compound; symmetry; case; theory; WF [eV]
MnAl6Si2; P-62m; (10-10) surface, 11.8 Å film; HSE12s; 3.59
FeCoPt4Ni2; I4/mmm, tetragonal; (100) slab, thickness t = 7.6 Å; r2SCAN; 5.09
rhombohedral BaBiO3; -; (10-10) slab, thickness t = 5.3 Å; AM05; 4.49
TlSe-type InGaSe2; I4/mcm, tetragonal; (100) slab, thickness t = 12.1 Å; HSE06; 5.29
LaRh2NiGa4; R-3m, rhombohedral; (10-10) slab, thickness t = 6.0 Å; r²SCAN+rVV10; 4.06
Ag2Cu7; P-31m, trigonal; (11-20) slab, thickness t = 9.1 Å; r²SCAN+D3(BJ)-ATM; 4.49
Pt2Ag5; -; thin film exposing the (100) face, t_film ≈ 9 Å, surface ∥ parent {310}_cubic; LDA; 5.37
ScAuAg; P4/nmm; (100) surface, 3.5 Å film; r2SCAN; 4.03